tetragonal Ba<sub>2</sub>ClF<sub>3</sub> [No. 99] by r²SCAN+rVV10 → net magnetic moment μ 0.0 μB per atom